rev-vdW-DF2 predicts that an antiparallel bilayer of BN in Ab Ba stacking (sites lettered from the bottom, anions in capitals) (remark: not checked against measurements) has an E_v vs. top-surface vacuum level of -6.016 eV and an E_CBM − E_vac (top side) of -1.576 eV.

rev-vdW-DF2 gives the decomposition of surface-bound MoF₆ to surface-bound MoF₅ and fluorine adatom on Mo(110) (remark: the saddle is mainly another motion than the bond's breaking) a r(Mo···F) of the scissile bond in the transition structure of 3.35 angstrom, a transition-state imaginary-mode wavenumber with immobile slab atoms, sign dropped of 28 cm^-1, a net Bader charge on the adsorbate in the activated complex of -1.51 e and a zero-point energy correction to the forward activation energy of -0.02 eV.

r²SCAN-D4/SMD//B3LYP-D4 predicts that the cleavage of the Ge–O bond by H₂O₂ (O–O bond retained) in water for the Ge(OH)₂F-OGe(OH)₃ cluster model of GeO₂ (3 further explicit waters, etchant at 1 mol/L, associative path) (remark: this method missed its lab check; the change with temperature is unreliable) has a log10 of the Eyring rate constant per bond (s⁻¹) at 80 °C and 1 M etchant of 7.0.

HISS predicts that H interstitial in 1:3:2 (In:Ga:Zn) amorphous In-Ga-Zn oxide (168-atom sample no. 3) (remark: a learned potential made the glass; not checked against measurements) has a conduction band minimum minus the (+1/-1) transition level from the lowest formation energy over sites in each charge state (only the hydride included for -1) of -0.46 eV and a depth of the thermodynamic transition level ε(+1/-1) below the CBM, using the most stable site for each charge of -0.17 eV.

r²SCAN-D4//ωB97X-D3(BJ) predicts that an intermediate in the gas-phase ligand-exchange reaction HfF₄ + AlH(CH₃)₂ → HfHF₃ + Al(CH₃)₂F (singlet, with both the old and the new bonds) (remark: not checked against measurements) has an enthalpy at 298 K with respect to the infinitely separated reactants of -124.3 kJ/mol.

r²SCAN+rVV10 predicts that one Cl2 molecule in SiO₂ glass (remark: not checked against measurements; a learned potential made the glass) has a median of E_TS − E_gas for permeation over 5 cells (TS: highest point of the easiest path through the glass, gas: free-gas reference state) of 1.21 eV, an E_perm incl. ZPE (top of easiest path through the glass vs. free gas, median of 5 cells) of 1.25 eV, an energy barrier for diffusion along the easiest path through the glass (highest point minus lowest-energy site, median of 5 supercells) of 1.83 eV and a ZPE-corrected E_a for diffusion (energy maximum on the lowest-barrier route through the amorphous solid, relative to the deepest site, median of 5 cells) of 1.84 eV.

ωB97M-V//ωB97X-D3(BJ) gives the gas-phase dissociative ionization e⁻ + HfI(NMe2)2 → HfI(NMe2) + NMe2⁺ + 2 e⁻ (remark: not checked against measurements; a ground state's spin is unsure; the ion is taken intact, though it has a lower isomer) a thermochemical threshold at 0 K of 12.72 eV.

HSE06 ΔSCF on r²SCAN geometries gives a Ga atom (neighbours O at 1.81, 1.85, 1.89 and 1.92 Å; nearest metal Ga at 3.08 Å; 2.67 Å from the defect) at interstitial H (charge +1; as a hydroxyl; nearest metals Ga at 2.5 Å, Ga at 2.6 Å, In at 2.7 Å, Ga at 2.7 Å and In at 2.9 Å) in amorphous In-Ga mixed oxide with a molar In-to-Ga ratio of 1:2 (remark: not checked against measurements; a learned potential made the glass; includes a lasting rearrangement of the glass; without the cell's charged background, about 0.2 eV higher per unit of positive charge) an E_B(Ga 2p) − ⟨E_B(Ga 2p, defect-free film)⟩ of 0.38 eV.

DD-PBE0 predicts that one added water molecule (whole or as two hydroxyls) in amorphous In-Ga-Zn oxide (In:Ga:Zn = 5:1:6) (at a site beside a void where it rests at charge 0 as two hydroxyls, with O bonded to In at 2.18 Å, In at 2.29 Å, In at 2.34 Å, and O bonded to Zn at 1.98 Å, In at 2.18 Å, Fermi level at the conduction band minimum, against water vapour) (remark: a learned potential made the glass; not checked against measurements, and a related check on crystals missed; without dispersion; one site in one model; includes a lasting rearrangement of the glass) has a formation energy at charge 0 of -0.67 eV.

HSE gives As on Si's site next to interstitial F in 4H-SiC (P63mc) (in its lowest form at each charge) (remark: the pair may not be bound; not checked against measurements) a (+2/0) charge transition level above the VBM at -1.5% hydrostatic volume change of 0.492 eV, a (+2/0) charge transition level above the VBM at +1.5% hydrostatic volume change of 0.527 eV, a thermodynamic transition level ε(+2/0) relative to the valence band maximum under -2% biaxial strain in the (001) plane of 0.574 eV, a thermodynamic transition level ε(+2/0) relative to the valence band maximum under +2% biaxial strain in the (001) plane of 0.277 eV, a defect level E(+2/0) − E_v in the most stable orientation, uniaxially stressed along [100] to -1% strain of 0.467 eV and a defect level E(+2/0) − E_v in the most stable orientation, uniaxially stressed along [100] to +1% strain of 0.445 eV.

ωB97M-V//ωB97X-D3(BJ) predicts that the gas-phase dissociative electron attachment e⁻ + Si(iBu)F2 → SiF2⁻ + iBu (remark: not checked against measurements) has a thermochemical threshold at 0 K of 1.30 eV.

HSE06 ΔSCF on r²SCAN+rVV10 geometries gives an N atom (bonded to H and 2 C) of gaseous N,N'-diisopropyl-N'',N''-dimethylguanidine (Hguan) (isolated molecule) a N 1s binding energy (referenced to the vacuum level, calibrated to one measured line) of 404.66 eV and a N 1s binding energy shift relative to N bonded to 3 H in gas-phase NH₃ of -0.86 eV.

HSE gives Ga-site As in alpha-Ga₂O₃ (R3̄c, no. 167) a nearest-neighbour distance d_NN of As (neighbour: O), charge +2 of 1.80 angstrom, an As off-site displacement, q = +2 of 0.13 angstrom, a nearest-neighbour distance d_NN of As (neighbour: O), charge 0 of 2.04 angstrom and an As off-site displacement, q = 0 of 0.03 angstrom.

RPBE at r²SCAN's lattice gives H in an interstitial position in cubic Y₂O₃ (charge -1, C3 symmetry, local vibrational mode: the highest of 2, 2-fold degenerate) a harmonic wavenumber of 1111 cm^-1.

transition-state theory on rev-vdW-DF2//r²SCAN+rVV10 (no better than guessing on published processes) gives the initial uptake of RuO4 after the inhibitor 1,3-dimethylimidazol-2-ylidene (100 Pa; a layer with a one-molecule gap in each cell wherever it stays, which leaves SiO2 with none) on clean Ru(0001) vs. amorphous SiO₂ with 4.1 OH/nm² (precursor at 10 Pa) (remark: this method missed its lab check on sticking probabilities; first steps on ideal surfaces, not a film's selectivity; one patch of a glass that a learned potential made; the limits are for a further step that takes 1 s or no time; the slab has a lower form; this approach missed its lab check on selectivity; uptake on Ru(0001) may be too high; uptake on SiO2 may be too high) a lower limit of the common logarithm of the Ru(0001)-to-SiO₂ uptake-rate ratio at 150 °C of 12.2, a lower limit of the common logarithm of the Ru(0001)-to-SiO₂ uptake-rate ratio at 250 °C of 10.7, a lower limit of the common logarithm of the Ru(0001)-to-SiO₂ uptake-rate ratio at 350 °C of 9.6, an upper limit of log10(R_Ru(0001)/R_SiO₂) for uptake at 150 °C of 24.7, an upper limit of log10(R_Ru(0001)/R_SiO₂) for uptake at 250 °C of 23.1 and an upper limit of log10(R_Ru(0001)/R_SiO₂) for uptake at 350 °C of 21.9.

LAK on r²SCAN geometries predicts that a Zn atom (bonded to 4 O; to 5 O without the defect; 2.58 Å from the defect) at an O vacancy holding two H (charge +2; as one H on metal and a hydroxyl; the missing O was bonded to 1 In and 3 Zn; nearest metals Zn at 2.0 Å, Zn at 2.0 Å, In at 2.1 Å, Zn at 2.4 Å and Zn at 3.6 Å) in non-crystalline In–Ga–Zn oxide with [In]:[Ga]:[Zn] = 1:1:2 (remark: such values missed their lab check; a learned potential made the glass) has a ⁶⁷Zn C_Q of -26.2 MHz.